Calculated properties

* tetragonal Pb₂Cd₃SeTe₄ in I4mm, #107, at 3 GPa: SOGGA11 density of electronic states g(E) within roughly 0.2 eV on either side of the Fermi level 0.148 states/eV per atom
* trigonal NiAg₂CuIn₂ in P3m1, #156: r2SCAN density of electronic states g(E) within roughly 0.2 eV on either side of the Fermi level 0.310 states/eV per atom
* hexagonal Pt₂PbGe₂ in P6₃/mmc, #194: LDA density of electronic states g(E) within roughly 0.2 eV on either side of the Fermi level 0.382 states/eV per atom
* tetragonal Ti₄Ru₅Al in P4/mmm, #123, under uniaxial strain of +1.2% in the [100] direction: PBEsol density of electronic states g(E) within roughly 0.2 eV on either side of the Fermi level 0.256 states/eV per atom, strain-induced change in total energy 2.193 meV/atom, tension-positive uniaxial stress 4.476 GPa
* tetragonal Ba₅AuZn₄ in P4/mmm, #123, under uniaxial strain of -0.75% in the [100] direction: PBEsol density of electronic states g(E) within roughly 0.2 eV on either side of the Fermi level 0.845 states/eV per atom, strain-induced change in total energy 0.145 meV/atom, tension-positive uniaxial stress -0.262 GPa
* MgNi4Zn3 in P4/mmm: optB86b-vdW density of electronic states g(E) within roughly 0.2 eV on either side of the Fermi level 0.282 states/eV per atom
* hexagonal KZrCl₃ in P6₃/mmc, #194, lattice parameters set to KTiCl₃ values: SCAN (remark: doubtful) density of electronic states g(E) within roughly 0.2 eV on either side of the Fermi level 0.434 states/eV per atom
* tetragonal Ta₃V₄ in I4/mmm, #139: MVS density of electronic states g(E) within roughly 0.2 eV on either side of the Fermi level 1.431 states/eV per atom
* monoclinic Pd₇Al₃ in C2/m, #12, under biaxial strain of -2.4% in the (010) plane: vdW-DF3-opt2 density of electronic states g(E) within roughly 0.2 eV on either side of the Fermi level 0.306 states/eV per atom
* trigonal Si₂Se₃ in P3̄1m, #162, lattice parameters set to Si₂Te₃ values: LDA (VWN) density of electronic states g(E) within roughly 0.2 eV on either side of the Fermi level 0.564 states/eV per atom
* tetragonal Sc₅Sb₄Se in I4/m, #87, lattice parameters set to Sc₅Sb₄Te values: PBEsol density of electronic states g(E) within roughly 0.2 eV on either side of the Fermi level 0.288 states/eV per atom, G_VRH 39.01 GPa, E_VRH 97.11 GPa, C11 134.1 GPa, C12 34.74 GPa, C13 19.95 GPa
* TiPt2CoGe2 in P-6m2, at 6 GPa: r2SCAN density of electronic states g(E) within roughly 0.2 eV on either side of the Fermi level 0.615 states/eV per atom, spin polarization near E_F -14.37 %, largest atomic spin magnetic moment 1.555 Bohr magnetons
* tetragonal FePtPdMn in I4̄m2, #119: OFR2 density of electronic states g(E) within roughly 0.2 eV on either side of the Fermi level 0.503 states/eV per atom, mean magnitude of the group velocity on the Fermi surface 3.441 10⁵ m/s, spin polarization near E_F 33.20 %, largest atomic spin magnetic moment 3.683 Bohr magnetons
* V5CuCo4 in P4/mmm: PBEsol density of electronic states g(E) within roughly 0.2 eV on either side of the Fermi level 1.142 states/eV per atom, G_VRH 71.06 GPa, E_VRH 193.3 GPa, C11 368.9 GPa, C12 139.7 GPa, C13 180.1 GPa
* tetragonal Cu₅Pd in P4/mmm, #123: r2SCAN density of electronic states g(E) within roughly 0.2 eV on either side of the Fermi level 0.329 states/eV per atom
* trigonal ditungsten carbide in P3̄1m, #162, under uniaxial strain of +1.6% in the [0001] direction: TPSS density of electronic states g(E) within roughly 0.2 eV on either side of the Fermi level 0.597 states/eV per atom
* Hf2ZrSe4Te2 in Cm, at 4 GPa: r2SCAN+D3(BJ) density of electronic states g(E) within roughly 0.2 eV on either side of the Fermi level 0.120 states/eV per atom
* tetragonal MnCo₂Ga₃ in P4/mmm, #123: HISS density of electronic states g(E) within roughly 0.2 eV on either side of the Fermi level 0.321 states/eV per atom, spin polarization near E_F -29.83 %, largest atomic spin magnetic moment 4.465 Bohr magnetons
* monoclinic Nb₂TaSiGe₅ in C2, #5, under biaxial strain of -2.4% in the (001) plane: HSE03+SOC density of electronic states g(E) within roughly 0.2 eV on either side of the Fermi level 0.339 states/eV per atom
* Sr6In2O in Fm-3m: PBEsol density of electronic states g(E) within roughly 0.2 eV on either side of the Fermi level 1.213 states/eV per atom
* MoPt3 in Pm-3m, -1.5% biaxial strain in the (001) plane: PBEsol+SOC density of electronic states g(E) within roughly 0.2 eV on either side of the Fermi level 1.253 states/eV per atom, largest atomic spin magnetic moment 0.948 Bohr magnetons, max. abs. orbital moment on a single atom 0.030 Bohr magnetons
* tetragonal Li₄Ag in I4/m, #87: PBEsol density of electronic states g(E) within roughly 0.2 eV on either side of the Fermi level 0.395 states/eV per atom
* V2ZrS4Te2 in P-3m1: LDA density of electronic states g(E) within roughly 0.2 eV on either side of the Fermi level 0.570 states/eV per atom, spin polarization near E_F 61.34 %, largest atomic spin magnetic moment 1.038 Bohr magnetons
* hexagonal TiCoGe in P6₃mc, #186: LDA density of electronic states g(E) within roughly 0.2 eV on either side of the Fermi level 1.007 states/eV per atom, energy per atom referenced to the P6̄2m structure 25.76 meV/atom